Simulation summary

## TiMo₃N₄ [P6₃/mmc]
PBEsol results
near-Fermi-level density of states (DOS, window half-width ≈ 0.4 eV): 0.442 states/eV per atom
Voigt–Reuss–Hill shear modulus: 199.0 GPa
modulus of elasticity (Hill average): 503.7 GPa
stiffness matrix element C11: 529.0 GPa
stiffness matrix element C12: 264.8 GPa
stiffness matrix element C13: 211.5 GPa

## Nb5CrCN5 [Pm], Bi substituting for Nb (site 5 of 5), 1 in 10
r2SCAN results
remark: not the ground state
near-Fermi-level density of states (DOS, window half-width ≈ 0.4 eV): 0.335 states/eV per atom
spin polarization near the Fermi level: 6.30 %
total magnetization of the cell: 6.118 μ_B
maximum local spin moment: 2.801 μ_B

## Zr₂Co₁₂P₇ [P6̄]
HSE06 results
near-Fermi-level density of states (DOS, window half-width ≈ 0.4 eV): 0.211 states/eV per atom
maximum local spin moment: 1.762 μ_B

## Cu9Zn2Ge [P4/mmm], neutral Ge-on-Cu antisite (site 3 of 4), 48-atom cell
r2SCAN results
near-Fermi-level density of states (DOS, window half-width ≈ 0.4 eV): 0.268 states/eV per atom

## Y5InSe4 [I4/m]
PBEsol results
near-Fermi-level density of states (DOS, window half-width ≈ 0.4 eV): 0.367 states/eV per atom

## Sn₃GeSi₁₀ [Cm], Bi on the Si site (site 9 of 10), 1-in-50 replacement
r2SCAN+SOC results
near-Fermi-level density of states (DOS, window half-width ≈ 0.4 eV): 0.122 states/eV per atom

## SiTe [R3̄m]
rVV10 results
remark: doubtful
near-Fermi-level density of states (DOS, window half-width ≈ 0.4 eV): 0.278 states/eV per atom

## Pd₅Au₂Al [I4/mmm], neutral missing Pd atom (next to 4 Al and 8 Pd), periodic cell with 32 atoms
HSE06 results
near-Fermi-level density of states (DOS, window half-width ≈ 0.4 eV): 0.387 states/eV per atom

## NiB [C2/c], neutral B-on-Ni antisite defect, periodic cell with 32 atoms
HSE06 results
near-Fermi-level density of states (DOS, window half-width ≈ 0.4 eV): 0.232 states/eV per atom

## Y₃Zn₂Al₇ [R3̄m], neutral Al-on-Zn antisite defect, periodic cell with 48 atoms
r2SCAN+SOC results
remark: doubtful
near-Fermi-level density of states (DOS, window half-width ≈ 0.4 eV): 0.328 states/eV per atom

## ordered LaRuGe₀.₅Si₀.₅ [P4mm]
r2SCAN results
near-Fermi-level density of states (DOS, window half-width ≈ 0.4 eV): 0.660 states/eV per atom
Voigt–Reuss–Hill shear modulus: 39.23 GPa
modulus of elasticity (Hill average): 99.39 GPa
stiffness matrix element C11: 178.4 GPa
stiffness matrix element C12: 72.62 GPa
stiffness matrix element C13: 37.17 GPa

## Sc₂HfZn₆ [P6/mmm]
HISS results
near-Fermi-level density of states (DOS, window half-width ≈ 0.4 eV): 0.475 states/eV per atom

## Ba₅Ca [Amm2], neutral Ca-on-Ba antisite defect (site 1 of 5), periodic cell with 36 atoms
r2SCAN+SOC results
near-Fermi-level density of states (DOS, window half-width ≈ 0.4 eV): 1.624 states/eV per atom

## Pd₄NiCuSn₂ [Pmmm]
r2SCAN+rVV10 results
near-Fermi-level density of states (DOS, window half-width ≈ 0.4 eV): 0.376 states/eV per atom

## L12 PdCu₃ [Pm3̄m], Sb on the Pd site, 1-in-8 replacement
HSE12s results
near-Fermi-level density of states (DOS, window half-width ≈ 0.4 eV): 0.206 states/eV per atom

## PdNiIn₂ [Fm3̄m]
LDA results
near-Fermi-level density of states (DOS, window half-width ≈ 0.4 eV): 0.451 states/eV per atom